Al2ScSr in Amm2; WC; DOS near E_F (about ±0.2 eV): 0.669 states/eV per atom; average electron speed at the Fermi level: 3.029 10⁵ m/s